Computed values

r2SCAN + T-matrix and Boltzmann transport predicts that La on C's site in 3C-SiC in F-43m (charge +3, La relaxed off the site, no free-carrier scattering, 1e20 defects/cm³) (remark: this method missed its lab check on dopants that give free carriers; the defect's scattering is probably a little low) has a mean phonon-defect scattering rate τ⁻¹ at 2 THz from the force-constant perturbation VK alone of 0.52 ns⁻¹, a mean phonon-defect scattering rate τ⁻¹ at 3 THz from the force-constant perturbation VK alone of 3.8 ns⁻¹, a mean phonon-defect scattering rate τ⁻¹ at 4 THz from the force-constant perturbation VK alone of 28 ns⁻¹, a mean phonon-defect scattering rate τ⁻¹ at 6 THz from the force-constant perturbation VK alone of 190 ns⁻¹, a mean phonon-defect scattering rate τ⁻¹ at 8 THz from the force-constant perturbation VK alone of 220 ns⁻¹ and a mean phonon-defect scattering rate τ⁻¹ at 12 THz from the force-constant perturbation VK alone of 200 ns⁻¹.